DFT results

| Crystal | System | Theory | Calculated smallest valence-to-conduction band gap at the same k-point [eV] |
|---|---|---|---|
| tetragonal scheelite BiVO4 | (101) surface, 4.7 Å film | LDA | 3.025 |